Simulation summary

1. Si(100)-(2×1), with one OH and one H on each dimer, and every OH on the same side of the row, etch step (*Si)2(*SiH)Si(OH) + HBr(g) → (*Si)2(*SiH)SiBr + H2O(g) (HBr replacing OH), 1.18 nm² cell: ωB97M-V//r2SCAN+rVV10 (remark: not checked against measurements) energy of adsorption before the reaction step (negative if bound) -0.38 eV, reaction energy at infinite separation of both reactants and products -0.29 eV, energy of reaction from the isolated reactants to the adsorbed products, without desorption -0.68 eV, desorption energy (E$_{des}$) of the gas-phase product 0.39 eV